Within r2SCAN+rVV10, a surface Ir atom (bonded to 9 Ir, and to I and Ti of the adsorbate; 0.1 Å above the adsorbate-free surface's top heavy atom; one of 2 alike) beside reacted TiI4 (split into I2Ti (on Ir) and 2 × I (on Ir)) on bare Ir(111) slab (coverage 0.98 per nm²) (remark: other products may be lower) is found to have a smallest bonded Ir–Ir distance of 2.68 Å, a length of the longest iridium–iridium bond of 2.77 Å, a surface–adsorbate Ir–I bond length of 2.79 Å and a surface–adsorbate Ir–Ti bond length of 3.06 Å.